{"compound": "first transition state for hydrolysis of the Ge-Si bond of the SiGe cluster model GeHF₂-SiH₃ in aqueous solution", "system": "3 further explicit waters, in pure water, associative path; at this point: Ge-O forms and H transfer", "method": "B3LYP-D4/C-PCM", "r(Ge–Si_leaving) [Å]": 2.400, "imaginary frequency magnitude [cm^-1]": 98, "d(Ge–O) of the forming bond [Å]": 2.141, "angle θ between the incipient bond and the bond to the leaving group (LG) [deg]": 90}